First-principles data

Q: What does r²SCAN give for Nb2VMo8 (P1) (remark: metallic, and in good metals electrons carry most of the heat)?
A: The bulk-to-shear modulus ratio is 2.36, the compressional wave velocity is 6.35 km/s, the transverse sound velocity is 3.30 km/s, the mean sound velocity vm is 3.70 km/s, the Debye temperature TD is 439 K and the minimum lattice thermal conductivity is 1.1 W/mK.

Task: estimate the r²SCAN result for YSc2Ru3 (P4/mmm) (remark: metallic, and in good metals electrons carry most of the heat).
Answer: bulk-to-shear modulus ratio 2.62, compressional wave velocity 5.22 km/s, transverse sound velocity 2.62 km/s, mean sound velocity vm 2.94 km/s, Debye temperature TD 339 K and minimum lattice thermal conductivity 0.87 W/mK

Task: estimate the r²SCAN+rVV10 result for CdAlCl4 (P-1).
Answer: bulk-to-shear modulus ratio 1.84, compressional wave velocity 2.57 km/s, transverse sound velocity 1.44 km/s, mean sound velocity vm 1.60 km/s, Debye temperature TD 160 K and minimum lattice thermal conductivity 0.34 W/mK

Q: What does r²SCAN give for NiAu3As8 (R-3) (remark: metallic, and in good metals electrons carry most of the heat)?
A: The bulk-to-shear modulus ratio is 2.26, the compressional wave velocity is 4.34 km/s, the transverse sound velocity is 2.29 km/s, the mean sound velocity vm is 2.56 km/s, the Debye temperature TD is 285 K and the minimum lattice thermal conductivity is 0.69 W/mK.